Computed values

r²SCAN+rVV10 run on Heusler LiRhGa2, Fe dopant on a Rh site, site fraction 1/8 finished: mean density of states in a window of roughly ±0.4 eV centred on EF = 0.358 states/eV per atom, electron spin polarization in an energy window around EF = -4.87 %, maximum atom-resolved spin moment = 2.349 μ_B
r²SCAN+D3(BJ) run on AgSeO3 (P2_1/m, No. 11), two-dimensional crystal, layer count 1 finished: electron work function = 5.9 eV
DFT-HSE06 run on BaZnSn2 (C2/c, No. 15), Au dopant on a Zn site, site fraction 1/8 finished: mean density of states in a window of roughly ±0.4 eV centred on EF = 0.254 states/eV per atom
HISS run on CuTa2O6 (copper(II) tantalate) (Immm, No. 71) (remark: doubtful) finished: calculated maximum bandgap in the neighbourhood of the Fermi energy = 3.992 eV [measured: CuTa2O6 (phase not stated): band gap 2.4 eV (approximate)]
r²SCAN+D3(BJ)-ATM run on CaAg2IrF8 (P2/m, No. 10), neutral vacancy on the Ag sublattice, 36-atom cell, μi = μi(pure element) (remark: doubtful: it includes the strain energy of another functional's geometry) finished: formation enthalpy = 1.0 eV
DFT-r2SCAN run on Sr3PdSn3Bi2, (10-10)-oriented film, about 14 Å thick, orientation given in the ordered crystal's axes, with calcium in place of the outermost strontium finished: mean density of states in a window of roughly ±0.2 eV centred on EF = 0.287 states/eV per atom
sX-LDA run on TeS2 (tellurium disulfide) (C2, No. 5), two-dimensional crystal, 4L finished: VBM depth below vacuum = 6.0 eV
r²SCAN+SOC run on MgZrAuAg (F-43m, No. 216) finished: mean density of states in a window of roughly ±0.4 eV centred on EF = 0.456 states/eV per atom
HSE03 run on NbMoGe4 (C2/m), (100) surface, 12.5 Å film finished: electron work function = 4.2 eV
SCAN run on CoNiAl (I4_1md, No. 109), Ge dopant on an Al site (next to 2 Al, 6 Co and 4 Ni), doped with 25% germanium finished: mean density of states in a window of roughly ±0.4 eV centred on EF = 0.522 states/eV per atom, electron spin polarization in an energy window around EF = -11.24 %, net μ_spin per cell = 6.481 μ_B, maximum atom-resolved spin moment = 1.729 μ_B
DFT-r2SCAN run on Ta3MoAs3P (Cm, No. 8), (010) facet, film 8.4 angstroms in thickness finished: calculated band gap = 0.0 eV
DFT-HSE06 run on YScSe2 (R3m, No. 160), (11-20) facet, film 7.6 angstroms in thickness finished: mean density of states in a window of roughly ±0.2 eV centred on EF = 0.476 states/eV per atom